* ordered Sr₀.₅Ca₀.₅Ni₂F₆ (C2/m), -1% (001) biaxial strain: DFT-HSE06 maximum first-shell F–neighbour separation r_max 2.033 angstrom, out-of-plane strain ε_⊥ for the (001) orientation 1.056 %
* Rh7Sn3 (C2/m), at 6 GPa: revTPSS D(E) averaged from about 0.2 eV below to about 0.2 eV above E_F 0.588 states/eV per atom
* ordered In₀.₂₅Ga₀.₇₅P₀.₅As₀.₅ (R3m): DFT-r2SCAN cell parameter a 4.002 angstrom, lattice parameter c 39.50 angstrom, ρ 4.872 g/cm3, average nearest-neighbour interatomic distance 2.430 angstrom
* B2 AgSc (Pm-3m), -1% biaxial strain in the (001) plane: PET-OMat-S (machine-learned potential) lowest zone-center optical phonon frequency (negative if imaginary) 159.5 cm-1
* W-Ni compound WNi₃ (P6₃/mmc): MS1 (remark: doubtful: it includes the strain energy of another functional's geometry) ΔE_f 0.00 eV/atom
* Rb2CuMnCl6 (P-3m1): revTPSS (remark: doubtful: it includes the strain energy of another functional's geometry) ΔE_f -1.32 eV/atom
* L12 Pt3Ge (Pm-3m): rVV10 D(E) averaged from about 0.2 eV below to about 0.2 eV above E_F 0.421 states/eV per atom, average v_F 3.064 10⁵ m/s, modulus of rigidity (Hill average) 41.13 GPa, E_VRH 114.9 GPa, c11 227.7 GPa, c12 163.4 GPa
* Fe-Pd-Ni compound FePd₆Ni₂ (Fmmm): BEEF-vdW D(E) averaged from about 0.2 eV below to about 0.2 eV above E_F 0.851 states/eV per atom, spin polarization near E_F -60.60 %, maximum site-projected spin moment 3.164 μ_B
* Ag₂HfSO₆ (Fm3̄m): DFT-HSE06 atomic volume 10.4 Å³/atom
* molybdenum vanadium platinum telluride (MoVPt₂Te₈) (P2): DFT-HSE06 (remark: doubtful) calculated band gap E_g 0.00 eV
* strontium magnesium chloride (Sr₂MgCl₆) (C2/m): r²SCAN+D3(BJ) atomic volume 24.7 Å³/atom
* Ti-Sn compound Ti₃Sn (Pm3̄m), -2.4% (110) biaxial strain: DFT-r2SCAN atomic volume 17.4 Å³/atom